| Formula | System | Method | Remark | Cl-Cl distance at the transition state, a bond that the reaction breaks [Å] | Lower-bound estimate of the imaginary harmonic frequency at the transition state [1/cm] |
|---|---|---|---|---|---|
| H-terminated Si(100)-(2×1), one H per dimer atom | etch step Cl2(g) → Cl (held as an anion, near the surface but with no covalent bond to it) + Cl (on its neighbour Si), with the surface's Si-Si parted (the first reaction of Cl2 near the Si-Si back bond of (*Si)2(*SiH)SiCl), 1.18 nm^2 surface supercell | r2SCAN+rVV10 | a structure isn't fully relaxed | 2.78 | 52 |